At the r²SCAN-D4/SMD//B3LYP-D4 level, wet OH⁻ etch of the Si-O bond of SiF3-OAl(OH)3⁻ (Al-silicate cluster) (extra explicit waters: 3, etchant: 1 M, mechanism: associative) (remark: this method missed its lab check; in ωB97M-V/SMD it lies below a neighboring minimum, so is no barrier from that side; continuum solvation is poor at so high a charge; includes the metal's uptake of water; the metal may hold too few waters; forms with a further bridge, which can be much lower, were left out) shows a first transition-state free energy referenced to the reactants at infinite separation (silicon–oxygen bond formation, 25 °C) of 31.5 kJ mol⁻¹, a Gibbs free energy of TS2 (2 H transfers) relative to the separated reactants at 25 °C of 20.0 kJ mol⁻¹ and a Gibbs free energy of TS5 (H transfer) relative to the separated reactants at 25 °C of 2.6 kJ mol⁻¹. According to r²SCAN-D4/SMD//B3LYP-D4, the aqueous cleavage of the Si-C bond of SiF3-C2H5 (a cluster model of a low-k film, as made or after a plasma) by water (3 further explicit waters, in pure water, associative path) (remark: this method missed its lab check; in ωB97M-V/SMD it lies below a neighboring minimum, so is no barrier from that side) has a first transition-state free energy referenced to the reactants at infinite separation (silicon–oxygen bond formation, 25 °C) of 34.1 kJ mol⁻¹. According to PBE0-D3(BJ)/SMD//B3LYP-D4, aqueous peracetic acid oxidation of Si–H in Si(SiH3)2F-H with HF present, a cluster model of Si (extra explicit H2O: 3, etchant: 1 M and preassociated, oxidation: multistep) (remark: this method missed its lab check; in ωB97M-V/SMD it lies below a neighboring minimum, so is no barrier from that side) has a free energy of TS1 (Si–O formation with H transfer) relative to the isolated reactants at 25 °C of 31.9 kJ mol⁻¹. At the LC-ωPBE-D3(BJ)/SMD//B3LYP-D4 level, the aqueous oxidation of the Si-H bond of SiH2(NH2)-H (a cluster model of hydrogen-rich nitride or polysilazane) by H2O2 (3 further explicit waters, etchant at 1 mol/L, multistep oxidation) (remark: this method missed its lab check; no saddle was found, so a constrained structure stands in for it) shows a first transition-state free energy referenced to the reactants at infinite separation (silicon–oxygen bond formation, 25 °C) of 67.8 kJ mol⁻¹. According to DLPNO-CCSD(T)/CBS//B3LYP-D4 plus ωB97M-V/SMD solvation, Si-H bond cleavage in SiH2(GeH3)-H (SiGe cluster model) by aqueous NH2O⁻ (extra explicit waters: 3, etchant: 1 M, mechanism: associative) (remark: this method missed its lab check; the vibrations don't confirm a saddle) has a first transition-state free energy referenced to the reactants at infinite separation (silicon–oxygen bond formation, 25 °C) of 33.6 kJ mol⁻¹.